r2SCAN hyperfine tensors in a cluster-correlation expansion (single nuclei) predicts that the neutral VV center in 3C-SiC with 2.7% ¹³C and 0.8% ²⁹Si under (+1.5, +1.5, 0)% strain has a Ramsey time T2* of 1.03 µs.